We ran transition-state theory on HSE06-D3(BJ)//r2SCAN+rVV10 with a ωB97M-V cluster correction on the etch step (*Ge)(*GeH)2GeH + HCl(g) → (*GeH)2GeHCl + *GeH (HCl breaking the Ge-Ge back bond) on hydrogen-terminated germanium (110) with one Ge-H bond per top-layer atom (periodic slab with a lateral area of 1.36 nm²) (remark: r2SCAN+rVV10 missed its lab check on barriers) and found that its log10 of the rate of passage through the TS in s⁻¹ per free site from the gas-phase reactant at 1 Torr and 25 °C is -32.5, its log10 of the rate of passage through the TS in s⁻¹ per free site from the gas-phase reactant at 1 Torr and 250 °C is -17.1, its log10 of the rate of passage through the TS in s⁻¹ per free site from the gas-phase reactant at 1 Torr and 600 °C is -8.7 and its log10 k (k in s⁻¹, reaction from the adsorbed state, 25 °C) is -25.6. When the etch step (*GeH)(*Si)2Si(OH) + HF(g) → (*GeH)(*Si)SiF(OH) + *SiH (HF breaking the Si-Si back bond) on Si0.5Ge0.5(100), with OH on each dimer's Si and H on its Ge, on alternate sides of the row (at a site where one Si atom starts bonded to O at 1.66, Si at 2.35, Si at 2.37, Ge at 2.47 Å, 1.22 nm² cell) is calculated with transition-state theory on rev-vdW-DF2//r2SCAN+rVV10 (remark: r2SCAN+rVV10 missed its lab check on barriers; one random arrangement of the alloy), the lg(r/s⁻¹) per free surface site at 25 °C, starting from the gas at a pressure of 1 Torr is -12.1, the lg(r/s⁻¹) per free surface site at 250 °C, starting from the gas at a pressure of 1 Torr is -5.7, the lg(r/s⁻¹) per free surface site at 600 °C, starting from the gas at a pressure of 1 Torr is -2.2, the log10 of the surface reaction rate constant in s⁻¹ at 25 °C, from the adsorbed state is -12.1, the log10 of the surface reaction rate constant in s⁻¹ at 250 °C, from the adsorbed state is -1.5 and the log10 of the surface reaction rate constant in s⁻¹ at 600 °C, from the adsorbed state is 4.2. When the etch step (*O)SiF3 + PF3(g) → *OPF2 + SiF4(g) (PF3 breaking the last Si-O back bond; once the site has reacted with 1 HF) on (0001) face of alpha-quartz SiO₂ bearing 9.7 geminal silanols per square nanometer (periodic slab with a lateral area of 1.44 nm²) is calculated with transition-state theory on HSE06-D3(BJ)//r2SCAN+rVV10 with a ωB97M-V cluster correction (remark: r2SCAN+rVV10 missed its lab check on barriers), the log10 of the rate of passage through the TS in s⁻¹ per free site from the gas-phase reactant at 1 Torr and 25 °C is -39.8, the log10 of the rate of passage through the TS in s⁻¹ per free site from the gas-phase reactant at 1 Torr and 250 °C is -23.0, the log10 of the rate of passage through the TS in s⁻¹ per free site from the gas-phase reactant at 1 Torr and 600 °C is -13.9, the log10 k (k in s⁻¹, reaction from the adsorbed state, 25 °C) is -31.5 and the log10 k (k in s⁻¹, reaction from the adsorbed state, 250 °C) is -13.8. We ran transition-state theory on r2SCAN+rVV10 on the reaction In(CH3)3(g) → In(CH3)2* + CH3* (dissociative adsorption) at two neighbouring rebonded atoms at a step's foot (bare Si and bare Si) on otherwise H-covered Si(001)-(2×1) with SB steps (rebonded) (4.73 nm² slab cell) (remark: this method missed its lab check on barriers; a barrierless path may exist; a lower path may exist) and found that its log rate (base 10, s⁻¹ per free site) with the gas at 1 Torr as the initial state, at 600 °C is 4.0, its log rate (base 10, s⁻¹ per free site) with the gas at 1 Torr as the initial state, at 800 °C is 3.6, its log rate (base 10, s⁻¹ per free site) with the gas at 1 Torr as the initial state, at 1000 °C is 3.4, its log10 of the surface reaction rate constant in s⁻¹, starting from the adsorbed state, at 400 °C is 10.2, its log10 of the surface reaction rate constant in s⁻¹, starting from the adsorbed state, at 600 °C is 10.7 and its log10 of the surface reaction rate constant in s⁻¹, starting from the adsorbed state, at 800 °C is 11.1. We ran transition-state theory on HSE06-D3(BJ)//r2SCAN+rVV10 on the reaction Ga-N-H* + AlMe3 → Ga-N-AlMe2* + CH4 (next cycle's ligand exchange; following N-H* + GaMe3 → N-GaMe2* + CH4 and then N-GaMe2* + NH3 → N-GaMe(NH2)* + CH4 and then N-GaMe(NH2)* + NH3 → N-Ga(NH2)2* + CH4; the grafted Ga is bonded to one N and one NH2 of the surface) on β-Si₃N₄(0001) functionalized with 6.0 NH₂ and 6.0 NH per square nanometer (periodic cell with a 1.50 nm² cross section) (remark: r2SCAN+rVV10 missed its lab check on barriers) and found that its lg(r/s⁻¹) per vacant site for reaction from the gas phase at 400 °C and 1 Torr is 2.6, its base-10 logarithm of the forward reaction rate constant (s⁻¹) from the adsorbed complex at 100 °C is -6.0, its base-10 logarithm of the forward reaction rate constant (s⁻¹) from the adsorbed complex at 200 °C is -1.9, its base-10 logarithm of the forward reaction rate constant (s⁻¹) from the adsorbed complex at 300 °C is 0.9 and its base-10 logarithm of the forward reaction rate constant (s⁻¹) from the adsorbed complex at 400 °C is 2.8. We ran transition-state theory on rev-vdW-DF2//r2SCAN+rVV10 on the reaction O-H* + TiBr4 → O-TiBr3* + HBr (first ligand exchange) on hydroxylated α-Al2O3(0001), with 15.3 bridging OH per nm² (1.37 nm² cell) (remark: r2SCAN+rVV10 missed its lab check on barriers) and found that its lg(r/s⁻¹) per vacant site for reaction from the gas phase at 300 °C and 1 Torr is 1.6, its lg(r/s⁻¹) per vacant site for reaction from the gas phase at 400 °C and 1 Torr is 1.5, its base-10 logarithm of the forward reaction rate constant (s⁻¹) from the adsorbed complex at 100 °C is 3.1, its base-10 logarithm of the forward reaction rate constant (s⁻¹) from the adsorbed complex at 200 °C is 5.3, its base-10 logarithm of the forward reaction rate constant (s⁻¹) from the adsorbed complex at 300 °C is 6.8 and its base-10 logarithm of the forward reaction rate constant (s⁻¹) from the adsorbed complex at 400 °C is 7.8. We ran transition-state theory on r2SCAN+rVV10 on the reaction SiH3CH3(g) → SiH2CH3* + H* (dissociative adsorption; SiH2CH3 goes to the Ge atom and H to the Sn atom) at the two atoms of one dimer (bare Ge and bare Sn) on otherwise H-terminated Ge(001)-(2×1) (2.56 nm² slab cell) (remark: this method missed its lab check on barriers) and found that its log rate (base 10, s⁻¹ per free site) with the gas at 1 Torr as the initial state, at 300 °C is -2.3, its log rate (base 10, s⁻¹ per free site) with the gas at 1 Torr as the initial state, at 400 °C is -1.7, its log rate (base 10, s⁻¹ per free site) with the gas at 1 Torr as the initial state, at 500 °C is -1.1, its log10 of the surface reaction rate constant in s⁻¹, starting from the adsorbed state, at 300 °C is 4.3, its log10 of the surface reaction rate constant in s⁻¹, starting from the adsorbed state, at 400 °C is 5.5 and its log10 of the surface reaction rate constant in s⁻¹, starting from the adsorbed state, at 500 °C is 6.4.